First-principles data

compound  system  theory  remark  result
Si-O bond breaking by HF(aq) plus H3O⁺(aq) in SiO2 modeled as a Si(OH)3-OSiH3 cluster  3 further explicit waters, etchant at 1 mol/L, its parts already together, associative path  r²SCAN-D4/SMD//B3LYP-D4  this method missed its lab check; the change with temperature is unreliable  log10 of the Eyring rate per bond in s⁻¹ (80 °C, 1 mol/L of preassociated etchant) 2.2
Si–H bond cleavage by H2O in the SiH2(GeH3)–H cluster model of SiGe in aqueous solution  3 further explicit waters, in pure water, direct path with no adduct  PBE0-D3(BJ)/SMD//B3LYP-D4  this method missed its lab check; the change with temperature is unreliable  log10 of the Eyring rate per bond in s⁻¹ (80 °C, in pure water) -6.2; log10 of the Eyring rate per bond in s⁻¹ (160 °C, in pure water) -4.3
hydrolysis of TaO(OH)2–OTaO(OH)2 (a cluster mimicking Ta2O5) at the Ta–O bond promoted by NH3(aq)  3 further explicit waters, etchant at 1 mol/L, hydrolysis  PBE0-D3(BJ)/SMD//B3LYP-D4  this method missed its lab check; the change with temperature is unreliable; rough, as its top isn't a saddle; the metal has fewer neighbors than in many solids, so may react far more easily than its film; the metal may hold too few waters; ωB97M-V's barriers on metals are below measured ones; forms with a further bridge, which can be much lower, were left out  log10 of the Eyring rate per bond in s⁻¹ (80 °C, 1 mol/L of etchant) 4.4
the aqueous cleavage of the Y-O bond of Y(OH)2(H2O)-OY(OH)2(H2O) (a cluster model of Y2O3) by water  3 further explicit waters, in pure water, hydrolysis  LC-ωPBE-D3(BJ)/SMD//B3LYP-D4  this method missed its lab check; the change with temperature is unreliable; rough, as its top isn't a saddle; the metal has fewer neighbors than in many solids, so may react far more easily than its film; the metal may hold too few waters; ωB97M-V's barriers on metals are below measured ones; forms with a further bridge, which can be much lower, were left out  log10 of the Eyring rate per bond in s⁻¹ (80 °C, in pure water) 7.6; log10 of the Eyring rate per bond in s⁻¹ (160 °C, in pure water) 8.6
the aqueous cleavage of the Si-Si bond of SiH-Si at a corner of a ten-atom cage cut from silicon and capped with H, as on a (111) face (a cluster model of silicon) by water  3 further explicit waters, in pure water, associative path  ωB97M-V/C-PCM//B3LYP-D4  this method missed its lab check; the change with temperature is unreliable  log10 of the Eyring rate per bond in s⁻¹ (80 °C, in pure water) -10.9; log10 of the Eyring rate per bond in s⁻¹ (160 °C, in pure water) -8.0
aqueous reaction of HF2⁻ and NH4⁺ with Si(OH)3-NHSiH3 (a model cluster for Si3N4) that breaks the Si–N bond  3 further explicit waters, etchant at 1 mol/L, its parts already together, associative path  PBE0-D3(BJ)/SMD//B3LYP-D4  this method missed its lab check; the change with temperature is unreliable; ωB97M-V's Si-N barriers are far below those from measured etch rates  log10 of the Eyring rate per bond in s⁻¹ (80 °C, 1 mol/L of preassociated etchant) 3.5
Sn-O bond breaking by HF(aq) plus H3O⁺(aq) in SnO2 modeled as a Sn(OH)2F-OSn(OH)3 cluster  3 further explicit waters, etchant at 1 mol/L, its parts already together, a path on which the metal first binds the new group  r²SCAN-D4/SMD//B3LYP-D4  this method missed its lab check; the change with temperature is unreliable; the metal has fewer neighbors than in many solids, so may react far more easily than its film; the metal may hold too few waters; ωB97M-V's barriers on metals are below measured ones; forms with a further bridge, which can be much lower, were left out  log10 of the Eyring rate per bond in s⁻¹ (80 °C, 1 mol/L of preassociated etchant) 3.5
the aqueous cleavage of the B-N bond of B(OH)2-NHB(NH2)2 (a cluster model of boron nitride) by acid hydrolysis with H3O⁺  3 further explicit waters, etchant at 1 mol/L, associative path  PBE0-D3(BJ)/SMD//B3LYP-D4  this method missed its lab check; the change with temperature is unreliable  log10 of the Eyring rate per bond in s⁻¹ (80 °C, 1 mol/L of etchant) 5.3; log10 of the Eyring rate per bond in s⁻¹ (160 °C, 1 mol/L of etchant) 5.2
OH⁻ attack in water that cleaves the Si–O bond of SiF3-OGe(OH)3 (a molecular model of SiGe oxide)  3 further explicit waters, etchant at 1 mol/L, associative path  PBE0-D3(BJ)/SMD//B3LYP-D4  this method missed its lab check; the change with temperature is unreliable  log10 of the Eyring rate per bond in s⁻¹ (80 °C, 1 mol/L of etchant) 2.6
the aqueous cleavage of the Si-O bond of Si(OH)-O at a corner of the cube Si8O12, whose other corners bear H (a cluster model of SiO2) by water  3 further explicit waters, in pure water, associative path  ωB97M-V/C-PCM//B3LYP-D4  this method missed its lab check; the change with temperature is unreliable  log10 of the Eyring rate per bond in s⁻¹ (80 °C, in pure water) -4.0; log10 of the Eyring rate per bond in s⁻¹ (160 °C, in pure water) -2.6
HF-mediated Si–N bond cleavage in the Si(NHSiH3)2(OH)-NHSiH3 cluster model of SiN_x in water  3 further explicit waters, etchant at 1 mol/L, associative path  PBE0-D3(BJ)/SMD//B3LYP-D4  this method missed its lab check; the change with temperature is unreliable; ωB97M-V's Si-N barriers are far below those from measured etch rates  log10 of the Eyring rate per bond in s⁻¹ (80 °C, 1 mol/L of etchant) 3.5
hydrolysis of In(OH)2(H2O)–PH2 (a cluster mimicking InP) at the In–P bond promoted by NH3(aq)  3 further explicit waters, etchant at 1 mol/L, hydrolysis  r²SCAN-D4/SMD//B3LYP-D4  this method missed its lab check; the change with temperature is unreliable; the metal has fewer neighbors than in many solids, so may react far more easily than its film; the metal may hold too few waters; ωB97M-V's barriers on metals are below measured ones  log10 of the Eyring rate per bond in s⁻¹ (80 °C, 1 mol/L of etchant) -0.2
wet-etch step in which HCl in water breaks the Si-O bond of the SiO2 cluster model Si(OSiH3)2F-OSiH3  3 further explicit waters, etchant at 1 mol/L, its parts already together, associative path  ωB97M-V/C-PCM//B3LYP-D4  this method missed its lab check; the change with temperature is unreliable  log10 of the Eyring rate per bond in s⁻¹ (80 °C, 1 mol/L of preassociated etchant) -2.0
the aqueous cleavage of the Si-Si bond of SiH2(OH)-SiH2SiH3 (a cluster model of silicon) by HF2⁻  3 further explicit waters, etchant at 1 mol/L, associative path  LC-ωPBE-D3(BJ)/SMD//B3LYP-D4  this method missed its lab check; the change with temperature is unreliable  log10 of the Eyring rate per bond in s⁻¹ (80 °C, 1 mol/L of etchant) 0.0
Si-C bond-breaking step in wet etching of low-k SiCOH (modeled by the Si(OH)2F-CH3 cluster) by HF in water  3 further explicit waters, etchant at 1 mol/L, associative path  LC-ωPBE-D3(BJ)/SMD//B3LYP-D4  this method missed its lab check; the change with temperature is unreliable  log10 of the Eyring rate per bond in s⁻¹ (80 °C, 1 mol/L of etchant) -11.1
Hf(OH)3–OHf(OH)3 + H3O⁺(aq) (Hf–O acid hydrolysis, HfO2 cluster model)  3 further explicit waters, etchant at 1 mol/L, hydrolysis  ωB97M-V/C-PCM//B3LYP-D4  this method missed its lab check; the change with temperature is unreliable; the metal has fewer neighbors than in many solids, so may react far more easily than its film; the metal may hold too few waters; ωB97M-V's barriers on metals are below measured ones; forms with a further bridge, which can be much lower, were left out  log10 of the Eyring rate per bond in s⁻¹ (80 °C, 1 mol/L of etchant) 0.5; log10 of the Eyring rate per bond in s⁻¹ (160 °C, 1 mol/L of etchant) 2.5